## Mg2Ni3Ga (R-3m), (01-12) surface, ending in half a plane of NiGa over Mg
DFT-r2SCAN results
surface energy: 1.70 J/m²

## Cu1 Sn2 Sr1(100) surface (No. 63), Cu1 Sn2 Sr1 termination above Cu1 Sn2 Sr1
DFT-r2SCAN results
surface energy: 0.73 J/m²

## Co2 Ir3(01-12) surface (No. 166), a half layer of Ir termination above Co, Ir and Ir
DFT-r2SCAN results
surface energy: 2.57 J/m²

## CaSc2S3 (P-3m1), (10-11) surface, ending in half a plane of Ca over S
DFT-r2SCAN results
surface energy: 0.91 J/m²

## cubic Laves phase ScIr2(110) surface, a half layer of Ir termination above ScIr
DFT-r2SCAN results
surface energy: 2.27 J/m²

## N3 Sc1 W1(11-20) surface (No. 161), a half layer of N termination above a half layer of N and N
DFT-r2SCAN results
surface energy: 1.67 J/m²

## Sc7Ga3N2 (Cmmm), (100) surface, ending in Sc7Ga3N2 over Sc7Ga3N2
DFT-r2SCAN results
surface energy: 1.36 J/m²

## Al1 N1 Zr3(010) surface (No. 63), a half layer of Al termination above 2 Zr
DFT-r2SCAN results
surface energy: 2.13 J/m²

## Sr3Zn4Ge4 (Immm), (010) surface, ending in Sr3Zn4Ge4 over Sr3Zn4Ge4
DFT-r2SCAN results
surface energy: 0.94 J/m²

## K2 Na3 P3 Si1(001) surface (No. 62), Na termination above P
r2SCAN+rVV10 results
surface energy: 0.48 J/m²

## PtB (P-3m1), (0001) surface, ending in Pt over B
DFT-r2SCAN results
surface energy: 2.31 J/m²

## C3H5LiO4(10-2) surface (No. 14), a half layer of H termination above LiO
r2SCAN+rVV10 results
surface energy: 0.23 J/m²

## BaMo2O2(P2O7)2 (P21/c), (010) surface, ending in half a plane of O over half a plane of O, MoP, O, O, O, O, P, O, O, Ba, O, O, P, O, O, O, O, MoP, 2 O, 2 O and MoP
r2SCAN+U results
surface energy: 1.24 J/m²

## B3 La1 Ni1 O7(110) surface (No. 67), a half layer of BO termination above O
r2SCAN+U results
surface energy: 1.50 J/m²

## Ga5 La3 Mn1 O14(10-10) surface (No. 150), O termination above La
r2SCAN+U results
surface energy: 1.09 J/m²

## O13 Sc2 Te5(021) surface (No. 2), 2 O termination above Sc2Te3O7
r2SCAN+rVV10 results
surface energy: 0.82 J/m²

## In3 Rh2 Ti3(0001) surface (No. 189), a half layer of Ti termination above Rh2In3
DFT-r2SCAN results
surface energy: 1.71 J/m²

## Ba3 Cr1 N3(10-11) surface (No. 176), Ba termination above Ba and N
DFT-r2SCAN results
surface energy: 0.60 J/m²

## Ca2Pt2Ga3Sn (Cm), (010) surface, ending in Ca2Pt2Ga3Sn over Ca2Pt2Ga3Sn
DFT-r2SCAN results
surface energy: 1.16 J/m²

## ZnAl2Se2S2 (C2), (100) surface, ending in Se (out of SeS) over S (out of SeS) and ZnAl2
DFT-r2SCAN results
surface energy: 0.60 J/m²

## Ir (P63/mmc), (10-10) surface, ending in Ir over 2 Ir
DFT-r2SCAN results
surface energy: 2.61 J/m²

## C3H4KN3OS3(101) surface (No. 2), KH termination above 2 O, S, H and KC6H6N5S2
r2SCAN+rVV10 results
surface energy: 0.20 J/m²

## ZnMn2Se4 (Fd-3m), (111) surface, ending in half a plane of Mn over Zn
DFT-r2SCAN results
surface energy: 0.53 J/m²

## Cr1 Fe1 O3(10-11) surface (No. 148), O termination above Fe
r2SCAN+U results
surface energy: 2.11 J/m²